{"compound": "monoclinic ZrO2(010) slab", "space_group": "P2_1/c", "system": "d_slab = 10.4 Å", "method": "DFT (r2SCAN)", "electron affinity (EA) [eV]": 1.25, "experimental value": "ZrO2 (phase not stated): electron affinity 2.5 eV"}
{"compound": "AlGaNAs(11-20) slab", "space_group": "P3m1", "system": "d_slab = 7.2 Å", "method": "DFT (PBEsol)", "electron affinity (EA) [eV]": 4.60}
{"compound": "In2SeS", "space_group": "R3m", "system": "sheet, 2 layers", "method": "TPSS", "remark": "doubtful", "electron affinity (EA) [eV]": 4.73}
{"compound": "2H-WTe2", "system": "2D form, layer number N = 1", "method": "rSCAN", "electron affinity (EA) [eV]": 3.77}